{"compound": "monoclinic CdO₃Sr₂", "space_group": "C2/c", "method": "MACE-MPA-0 (machine-learned potential)", "V/N [Å^3/atom]": 16}
{"compound": "hexagonal As₂La₂Pt", "space_group": "P6₃/mmc", "system": "(0001) biaxial strain, ε = +3%", "method": "N12", "V/N [Å^3/atom]": 25}
{"compound": "trigonal GeSc₄Se₇", "space_group": "P3̄m1", "method": "DFT (LDA)", "V/N [Å^3/atom]": 22}
{"compound": "hexagonal CaInSn", "space_group": "P6₃/mmc", "method": "SevenNet-0 (machine-learned potential)", "V/N [Å^3/atom]": 28}
{"compound": "orthorhombic AgBaBiPdSb", "space_group": "Pma2", "system": "P = 6 GPa", "method": "DFT (PBEsol)", "V/N [Å^3/atom]": 24}
{"compound": "HfNbF6", "space_group": "Fm-3m", "system": "+0.5% biaxial strain in the (111) plane", "method": "DFT (r2SCAN)", "V/N [Å^3/atom]": 18}
{"compound": "hexagonal Au₂Ni₇", "space_group": "P6̄2m", "method": "DFT (PBEsol)", "V/N [Å^3/atom]": 12}
{"compound": "orthorhombic Ni₃Si₅Ta", "space_group": "Imm2", "method": "DFT (PBEsol)", "V/N [Å^3/atom]": 14}